## monoclinic In$_4$N$_3$P (Pm, #6), selenium substituting for phosphorus (SeP), 1 of 4 replaced
DFT (r2SCAN) results
a-axis lattice constant: 6.052 Å
b lattice parameter: 3.685 Å
c-axis length: 6.461 Å
average nearest-neighbor distance at the 4-coordinate dopant site: 2.609 Å
change in cell volume per atom: 1.222 %

## MgAl4O7 (C2/c)
hybrid DFT (HSE06) results
a-axis lattice constant: 12.35 Å
b lattice parameter: 8.658 Å
c-axis length: 5.265 Å

## cubic perovskite BaMoO3 (Pm-3m), K substituting for Ba, 1 in 8
DFT (r2SCAN) results
a-axis lattice constant: 4.024 Å
average nearest-neighbor distance at the 12-coordinate dopant site: 2.849 Å
change in cell volume per atom: -0.983 %

## tetragonal AlGa$_3$Cu$_4$Sc$_2$ (P$\bar{4}$m2, #115), zinc substituting for copper (ZnCu) (site 1 of 3), 1 of 16 replaced
DFT (r2SCAN) results
a-axis lattice constant: 3.910 Å
c-axis length: 10.30 Å
average nearest-neighbor distance at the 4-coordinate dopant site: 2.470 Å
change in cell volume per atom: 0.450 %